1. interstitially incorporated O$_2$ molecule in underdense amorphous InGaZnO$_4$ (density 5.53 g cm⁻³), at a site beside a void where it rests at charge 0 as a triplet O2 molecule, with O bonded to no metal, and O bonded to no metal, Fermi level at the conduction band minimum, against O2 gas: HSE06 (remark: a learned potential made the glass; not checked against measurements, and a related check on crystals missed; without dispersion; one site in one model) energy required to form the defect in charge state 0 0.10 eV, energy required to form the defect in charge state -1 0.22 eV, energy required to form the defect in charge state -2 -0.10 eV